Simulation summary

CuAlSeS [Cm] was studied in SevenNet-0 (machine-learned potential), where its volume equals 20.6 Å³/atom.